crystal  space group  system  method  remark  electron affinity [eV]  measured
In2ZrI6  R-3  sheet, 3 layers  hybrid DFT (HSE06)  -  3.97  -
MoWZrS6  -  freestanding sheet  mBEEF  -  6.13  -
tetragonal WZn2MgN4  I-42m  (100) surface, 9.4 Å slab  DFT (r2SCAN)  -  5.23  -
tetragonal In3PAs2  I-4m2  (100) surface, 8.5 Å slab  r2SCAN+rVV10  -  4.00  -
rhombohedral In2S2Se  R-3m  freestanding sheet, 1-layer-thick film  rMGGAC  doubtful: the run may have ended in a false, metastable or unconverged electronic or spin state  5.99  -
NaBeSb  P63/mmc  (11-20) surface, 4.1 Å film  DFT-PBEsol  -  2.76  -
Zr2TiGeO8  Cmmm  (010) surface, 10.0 Å film  hybrid DFT (HSE06)  -  5.28  -
orthorhombic Ag2SiSe3  Cmc2_1  (010) surface, 10.8 Å slab  hybrid DFT (HSE06)  -  3.88  -
orthorhombic PdRb2F3Br  Amm2  (110) surface, 9.0 Å slab  r2SCAN+rVV10  doubtful: the cells may differ in a second way, such as a distortion that only some of them made, so their differences needn't come from the stated change  3.38  -
BeCdZnTe3  P3m1  (11-20) surface, 4.3 Å film  mBEEF  -  3.17  -
PbFAt  -  freestanding sheet  hybrid DFT (HSE06)  -  4.01  -
MgCuAs  P3m1  (11-20) surface, 8.2 Å film  r2SCAN+D3(BJ)-ATM  -  4.02  -
FeCuCa2O3S  -  (100)-oriented film, thickness ≈ 8 Å, Al substituted for the outermost Fe  hybrid DFT (HSE06)  doubtful  3.00  -
orthorhombic ordered Ga0.5Al0.5N  Pca2_1  (100) surface, 5.4 Å slab  DFT (LDA)  -  3.69  -
PtLaAs  -  (110)-oriented film, slab thickness of about 7 Å, surface indexed in the ordered cell  DFT-PBEsol  -  3.57  -
In5GaAs2Sb4  C2  (100) surface, 13.4 Å film  hybrid DFT (HSE06)  -  4.14  -
trigonal Cd2RaAs2  P-3m1  (11-20) surface, 4.5 Å slab  DFT (r2SCAN)  -  2.80  -
In2TiO3  Pnma  (100) surface, 17.9 Å film  vdW-DF-cx  -  3.11  -
tetragonal Sr2OPo  P4/nmm  (001) surface, 9.5 Å slab  HISS  -  1.79  -
orthorhombic aluminum orthovanadate  Cmcm  (110) surface, 9.1 Å slab  DFT (r2SCAN)  -  6.65  -
monoclinic AlNaSe2  C2/c  (010) surface, 8.8 Å slab  HSEsol  -  2.85  -
cubic cesium tetrahydroborate  F-43m  (110) surface, 12.8 Å slab  DFT (LDA)  -  1.19  -
RaCa2As2  P-3m1  (11-20) surface, 7.3 Å film  DFT-PBEsol  -  2.95  -
orthorhombic CdSiN2  Pna2_1  (010) surface, 10.0 Å slab  SCAN+rVV10  -  4.03  -
Pb3SeTe2  C2/c  (010) surface, 13.4 Å film  DFT (r2SCAN)  -  3.69  -
monoclinic SrBa2B2O6  C2/m  (100) surface, 8.5 Å slab  N12  -  1.28  -
V2O5  P21/c  sheet, 2 layers  rVV10  -  6.48  V2O5 (Pmmn): electron affinity 6.46 eV
rhombohedral HgCd4STe4  R3m  (11-20) surface, 4.5 Å slab  DFT-PBEsol  -  3.53  -
monoclinic AgBS2  C2/c  (001) surface, 9.2 Å slab  HSEsol  -  3.92  -
monoclinic Ba4SbBr5  C2/m  (110) surface, 4.7 Å slab  HSE12  -  2.49  -
tetragonal GaCd2AgSe4  I-42m  (100) surface, 12.0 Å slab  DFT (r2SCAN)  -  4.87  -
rhombohedral ordered BaS0.25Se0.75  R-3m  (11-20) surface, 6.9 Å slab  r2SCAN+D4  -  2.16  -